With PBEsol+U, we obtain for a (010) slab of monoclinic NiMnLa2O6 (P21/c) (film thickness 10.8 Å) an electron affinity of 4.5 eV.
With HSE06 hybrid DFT, we obtain for a thin (100)-oriented layer of CdK2GeSe4 (≈8-Å-thick layer with the outermost Se substituted by S, indices in the ordered crystal's lattice basis) an electron affinity of 3.5 eV.
Calculations on the (110) surface of InGaSb2 (Pmc21) (11.6 Å film) with rev-vdW-DF2 yield an electron affinity of 4.1 eV.
Calculations on a (010) slab of orthorhombic GeS2 (germanium disulfide) (Fdd2) (film thickness 20.7 Å) with GGA-PBEsol yield an electron affinity of 4.5 eV.
Calculations on a (11-20) slab of rhombohedral Bi2SrLi4 (R-3m) (film thickness 7.2 Å) with r2SCAN+rVV10 yield an electron affinity of 3.4 eV.
Calculations on a freestanding sheet of orthorhombic Sn7CdO8 (Pmm2) (2-layer slab) with r2SCAN meta-GGA (remark: doubtful) yield an electron affinity of 4.4 eV.
Calculations on the (010) surface of Tl5Cl3Br2 (C2/m) (6.6 Å film) with GGA-PBEsol yield an electron affinity of 2.9 eV.
With vdW-DF3-opt2, we obtain for the (10-10) surface of CdZn2S2Se (P63mc) (3.4 Å film) an electron affinity of 3.9 eV.
Calculations on a freestanding sheet of Zr4S7Se with GGA-PBEsol yield an electron affinity of 5.4 eV.
With DFT-LDA, we obtain for a freestanding sheet of BiSeBr (bismuth selenobromide) (remark: doubtful) an electron affinity of 4.8 eV.
With HSEsol, we obtain for the (100) surface of SrNi2ZnF8 (Cmmm) (10.2 Å film) an electron affinity of 4.4 eV.
With r2SCAN+rVV10, we obtain for a (100) slab of orthorhombic MgRb2HF3 (Immm) (film thickness 6.1 Å) an electron affinity of 0.5 eV.
Calculations on the (101) surface of Ca4InSb (P4/mmm) (12.9 Å film) with r2SCAN meta-GGA yield an electron affinity of 2.3 eV.
With r2SCAN+rVV10, we obtain for a (001) slab of orthorhombic PbBrI (Pnma) (film thickness 10.6 Å) an electron affinity of 4.1 eV.
With HSE06 hybrid DFT, we obtain for the (010) surface of SrCa5S6 (C2/m) (18.1 Å film) an electron affinity of 2.1 eV.
Calculations on a (010) slab of monoclinic HgCdSe2 (Cm) (film thickness 8.7 Å) with rev-vdW-DF2 yield an electron affinity of 4.6 eV.
With HSE06 hybrid DFT, we obtain for a freestanding sheet of rhombohedral BiSbTe3 (R3m) (number of layers: 1) (remark: doubtful) an electron affinity of 4.2 eV.
Calculations on a (010) slab of monoclinic Bi2Te2Se (P21/m) (film thickness 8.7 Å) with DFT-LDA yield an electron affinity of 5.0 eV.
Calculations on a (11-20) slab of rhombohedral AgInSe2 (silver indium selenide) (R3m) (film thickness 4.3 Å) with HSE06 hybrid DFT (remark: doubtful: this k-mesh is coarse for a metal) yield an electron affinity of 3.7 eV.
Calculations on a (001) slab of orthorhombic KRbS (Pnma) (film thickness 9.4 Å) with GGA-PBEsol yield an electron affinity of 1.1 eV.
With optB86b-vdW, we obtain for the (100) surface of HfGeO4 (I41/amd) (10.0 Å film) an electron affinity of 4.0 eV.
With rMS-RPBEl, we obtain for a (100) slab of monoclinic AuNaSe2 (P21/c) (film thickness 13.6 Å) an electron affinity of 4.1 eV.
With r2SCAN meta-GGA, we obtain for a thin (100)-oriented layer of CrNa3O4 (≈10-Å-thick layer with the outermost O substituted by Se, indices in the ordered crystal's lattice basis) an electron affinity of 5.0 eV.
With N12-SX, we obtain for the (10-10) surface of In5AlAs6 (P31m) (6.4 Å film) an electron affinity of 3.8 eV.